Computed values

alpha-Al<sub>2</sub>O<sub>3</sub>, substitutional P on the O site, charge +1, atom: P with 1 O at 1.84 Å and 4 Al at 2.13 to 2.34 Å, part of the defect / r²SCAN / QTAIM atomic charge of P in the ground state: -0.86 e
HfO<sub>2</sub> (polar orthorhombic, No. 29) doped with Lu and Nb on 6.25% and 6.25% of the cation sites respectively, stress-free, one quasi-random Hf28Lu2Nb2O64 cell / DFT-LDA (remark: not checked against measurements) / B<sub>VRH</sub>: 233 GPa / G<sub>VRH</sub>: 117 GPa
cleavage of the Mo–O bond by aqueous OH⁻ in the MoO<sub>2</sub>(OH)-OMoO<sub>2</sub>OH cluster model of MoO<sub>3</sub>, 3 further explicit waters, etchant at 1 mol/L, hydrolysis / PBE0-D3(BJ)/SMD//B3LYP-D4 (remark: this method missed its lab check; includes the metal's uptake of water; the metal may hold too few waters; forms with a further bridge, which can be much lower, were left out) / ΔG<sub>RC</sub> relative to isolated reactants (T = 25 °C): -106.9 kJ mol⁻¹ / activation free energy ΔG‡ for breaking the Mo-O bond at 25 °C (referenced to infinitely separated reactants): -71.2 kJ mol⁻¹ / ΔG(separated reactants → product complex) at 25 °C: -90.3 kJ mol⁻¹
Au_5/ZrN(100) (clean surface), unreacted with the surface / RPBE (remark: the same calculation in r2SCAN+rVV10 missed its lab check; a larger cell may hold a lower, longer shape; the program warned about an electronic state) / energy of the heaped or upright form less the flat-lying form: 0.87 eV
non-polar orthorhombic (Pbcn) HfO2 with Ti on 6.25% of the cation sites, clamped to the polar phase's (111) plane at +3% biaxial strain, in its own lowest orientation, one quasi-random Hf30Ti2O64 cell / r2SCAN+rVV10 / effective coordination number around Ti: 5.6 / average bond length of Ti: 1.966 Å / effective coordination number around Hf: 5.8 / average bond length of Hf: 2.085 Å / effective coordination number around O: 2.9 / average bond length of O: 2.075 Å
amorphous SiO2 with 4.1 OH per nm², band of the antisymmetric C-H stretch of CH2 bonded to two C (mixed with the antisymmetric C-H stretch of CH2 bonded to C and Si; one mode per cell) at the reacting site after the step O-H* + Si(nPr)(OMe)3 → O-Si(nPr)(OMe)2* + MeOH, 1.5 nm² cell / rev-vdW-DF2 (remark: such values missed their lab check in r2SCAN+rVV10; one small patch, and a learned potential made the glass; the product may have lower forms) / harm. freq.: 2969 cm-1
Mg in place of one Si atom 3.0 Å below the Co/Si-terminated CoSi(100) surface / r2SCAN+rVV10 on rescaled rev-vdW-DF2 geometries (remark: the same calculation in rev-vdW-DF2 missed its lab check on pure metals; the slab may have a lower magnetic state) / E<sub>seg</sub> (vs. equivalent site 4.4 Å deep, negative when this site is preferred): 0.00 eV
C in place of one Ni atom 3.8 Å below the Si-terminated NiSi2(111) surface, C relaxes off the site / rev-vdW-DF2 (remark: this method missed its lab check on pure metals; a whole plane shifted sideways, so it may depend on the slab's size) / substitutional formation energy (C from CH<sub>4</sub>(g) − 2 H<sub>2</sub>(g), Ni to ferromagnetic solid Ni): 5.00 eV